Computed values

LAK on r2SCAN geometries gives 3C-SiC:Zn (F-43m, [Zn] = 3.0×10²¹ cm⁻³, 6.25% of C sites) (non-SOC calculation, ordered array of neutral impurities, host at its undoped r2SCAN lattice constants) (remark: not checked against measurements) a calculated band gap of the undoped host of 2.134 eV. optB88-vdW//rev-vdW-DF2 gives cyclo[C(CH3)(SiCl)CHCHCHCH] adsorbed on Si-terminated HfSi(210) (axes b < c < a) (remark: the same calculation in rev-vdW-DF2 missed its lab check; some starts fell apart, so it may be short-lived) a formation energy (against CH4(g), SiH4(g), HCl(g) and H2(g)) of 3.82 eV. r2SCAN predicts that SiC [F-43m] (in biaxial tension in (111), equal strains in the plane, free along its normal) has a strain normal to the plane (at 0.8% biaxial strain) of -0.1 %, a strain normal to the plane (at 2% biaxial strain) of -0.4 %, a strain normal to the plane (at 4% biaxial strain) of -0.7 %, a strain normal to the plane (at 6% biaxial strain) of -0.9 %, a strain normal to the plane (at 8% biaxial strain) of -1.2 % and a strain normal to the plane (at 10% biaxial strain) of -1.4 %. PBE0-D3(BJ)//ωB97X-D3(BJ) predicts that the gas-phase dissociative ionization e⁻ + CuF(hfac) → Cu(hfac)⁺ + F + 2 e⁻ (hfac: hexafluoroacetylacetonato) (remark: not checked against measurements) has a thermochemical threshold energy at 0 K of 12.37 eV. PBEsol on HSE06 geometries predicts that a germanium–germanium defect pair (Ge_{Y}–Ge_{Y}) in C-type O3Y2 (charge -1, spin 1/2, on the Y site with 6 O at a mean 2.28 Å and the Y site with 6 O at a mean 2.28 Å, about C1 symmetry, nucleus: Y with 6 O at 2.22 to 2.32 Å, 3.83 Å from the atom with the most spin) (remark: this charge is never the stable one; the isotropic part lacks core polarization) has an isotropic ⁸⁹Y hyperfine coupling a of -12.2 MHz and an axial ⁸⁹Y hyperfine coupling b (A∥ = a + 2b) of -1.28 MHz. binary-encounter-Bethe (BEB) theory on Hartree-Fock orbitals with an ωB97M-V threshold gives gaseous SiCl3I (name: trichloroiodosilane) (remark: this method missed its lab check) a peak total electron-impact ionization cross section of 16.3 Å². r2SCAN ΔSCF gives the O atom (of those within 4 Å) whose 1s level changes most at an O vacancy (charge +2) in amorphous phase of In-Ga-Zn-O with 2:3:1 cation stoichiometry (remark: not checked against measurements; a learned potential made the glass; some sites include a lasting rearrangement of the glass) a scatter (1σ) of the core-level O 1s binding-energy shift (over 36 sites) of 0.49 eV. HSE06 (partly with r2SCAN force constants) + T-matrix and Boltzmann transport gives a substitutional barium impurity at the gallium site in beta-Ga2O3 [C2/m] (Ga(tet) site, defect charge -1, N_def = 1e20 cm⁻³, free-carrier scattering not included, axis lengths b < c < a) (remark: the same calculation in r2SCAN missed its lab check on dopants that give free carriers; the defect's scattering is probably a little low) a lattice thermal conductivity at 300 K (along a) of 7.48 W/(m K), a lattice thermal conductivity at 300 K (along b) of 12.0 W/(m K) and a lattice thermal conductivity at 300 K (perpendicular to a and b) of 9.80 W/(m K). r2SCAN + transition-state theory with a kT/h prefactor predicts that a Si dangling bond (backed by one Ge, one O and one Si) near the interface of HfO2/SiO2 on Si0.5Ge0.5(001) strained to Si (0.7 Å into the Si0.5Ge0.5 from interface 1, the upper (001) face of Si0.5Ge0.5 against SiO2, total charge +1, reaction: Si-H → bare Si + H in a nearby bond) (remark: one path at one site in one model; the same calculation in HSE06 missed its lab check) has a log10 of the zero-point-corrected reverse rate per second (at 125 °C) of 3.6 and a log10 of the zero-point-corrected reverse rate per second (at 400 °C) of 7.7. HSE06 on r2SCAN geometries gives a Ga atom (bonded to 4 O; 3.20 Å from the defect) at interstitial H (charge -1; as a hydroxyl; nearest metals Zn at 2.4 Å, Ga at 2.4 Å, Ga at 2.5 Å, Ga at 2.7 Å and In at 2.9 Å) in amorphous In-Ga-Zn oxide (In:Ga:Zn = 3:2:1) (remark: such values missed their lab check; a learned potential made the glass; metals trap two of the electrons, and in HSE06 such forms are almost never as stable as charge +1; includes a lasting rearrangement of the glass) a quadrupole coupling C_Q of ⁷¹Ga of 11.4 MHz. transition-state theory on rev-vdW-DF2 gives one Sb atom adsorbed on Si(111) with each topmost Si atom capped by a single F (remark: the same calculation in r2SCAN+rVV10 missed its lab check on barriers; the adatom is metastable, as it's lower once it enters or rearranges the surface; an idealized termination; the prefactor is assumed, and may be tenfold off; only a scale, as the barrier is under 3 kT) a rate per path of hopping in the easiest direction (25 °C) of 3.9e+12 s⁻¹, a rate per path of hopping in the easiest direction (100 °C) of 5.4e+12 s⁻¹, a rate per path of hopping in the easiest direction (250 °C) of 8.4e+12 s⁻¹ and a rate per path of hopping in the easiest direction (400 °C) of 1.1e+13 s⁻¹. PBEsol gives zb-GaN:Sr,Hf with Sr on 4.17% and Hf on 4.17% of cation sites (cell and ions relaxed to zero stress, single Ga44Sr2Hf2N48 SQS cell) (remark: not checked against measurements) an energy relative to the wurtzite phase of 33.6 meV per formula unit. RPBE//rev-vdW-DF2 gives the reaction MoO2(acac)2* → MoO2(acac)* + acac* on Mo(110) precovered with 24.0 B per nm² (1.75 nm² cell, acac: acetylacetonate) (remark: the search may have missed a lower arrangement of the layer; the saddle is mainly another motion than the bond's breaking; it binds differently on the clean surface) an energy of the transition state less that on the clean surface, both relative to the gas of 2.73 eV. transition-state theory on RPBE with r2SCAN+rVV10's prefactor gives Au adatom at a close-packed Ir(100) step (remark: the same calculation in r2SCAN+rVV10 missed its lab check on barriers) a rate per path of hopping on the terrace (25 °C) of 42000 s⁻¹, a rate per path of hopping on the terrace (100 °C) of 1.4e+06 s⁻¹, a rate per path of hopping on the terrace (250 °C) of 8.1e+07 s⁻¹ and a rate per path of hopping on the terrace (400 °C) of 7.6e+08 s⁻¹. TASK on r2SCAN geometries predicts that cubic SrTiO3 (Pm-3m) with La on 6.25% of the Sr sites (1.0×10²¹ cm⁻³) (periodic array of neutral dopants, at the undoped r2SCAN lattice, no spin-orbit coupling) (remark: not checked against measurements; forms that distort the whole host were lower) has a number of free electrons per dopant of 1. r2SCAN gives an O atom (bonded to 2 Ga and 1 Zn; 2.67 Å from the defect) at an O vacancy (charge +2; the missing O was bonded to 2 Ga and 1 Zn; nearest metals Ga at 2.5 Å, Zn at 2.7 Å, Ga at 2.7 Å, Ga at 2.9 Å and Ga at 3.1 Å) in amorphous phase of In-Ga-Zn-O with 1:2:1 cation stoichiometry (remark: not checked against measurements; a learned potential made the glass; without the cell's charged background, about 0.2 eV higher per unit of positive charge; with the core hole its sign may differ) an initial-state O 1s binding-energy shift (relative to its element's mean in the defect-free film) of 0.52 eV and an initial-state O 1s binding-energy shift (relative to the same atom without the defect) of 0.44 eV.